According to PBE, a two-dimensional crystal of ReMoS4 has a lattice constant a of 3.140 Å, a lattice constant b of 5.560 Å, a mean distance to the nearest neighbour of 2.395 Å and a height between the outermost atoms of 3.272 Å.